Computed values

Crystal  Symmetry  System  Theory  Remark  Harmonic average of the effective mass of holes over crystal directions [mₑ]
AgTlS  Pnma, no. 62  -  AM05  -  1.029
Ba2SrTi3O9  P-3m1, no. 164  -  GGA-PBE  doubtful  1.151
HfGe2SiO8  Pmmm, no. 47  uniaxial [001] strain of +0.5%  DFT-LDA  -  1.801
GeBi2Te4  R-3m, no. 166  under an applied pressure of 4.5 GPa  r²SCAN  -  0.028